DFT results

ThRu3Si2 [P6/mmm]
functional: r2SCAN
enthalpy of formation: -0.77 eV atom⁻¹